DFT results

formula  symmetry  case  theory  remark  ionization energy [eV]
YTaO4(110)  I4_1md, No. 109  film thickness 7.3 Å  HSE06  -  8.16
Sb4SSeTe4  Cm, No. 8  free-standing 2D crystal, 1 layer thick  r2SCAN+D3(BJ)  doubtful  5.01
SrTeO4(010)  P2/c, No. 13  film thickness 18.1 Å  PBEsol  -  5.73
SrTe(10-10)  P6_3/mmc, No. 194  film thickness 11.9 Å  vdW-DF2  -  5.09
Sc6ReO12(11-20)  R-3, No. 148  film thickness 9.2 Å  r2SCAN  -  2.93
CaMgGe(100)  Pnma, No. 62  film thickness 18.5 Å  HSE03+SOC  -  2.19
LuSeO3F  P21/m  (010) surface, 10.3 Å film  HSE06  -  7.58
VMoTaO6  P-421m  (101) surface, 8.3 Å film  HSE06  -  5.25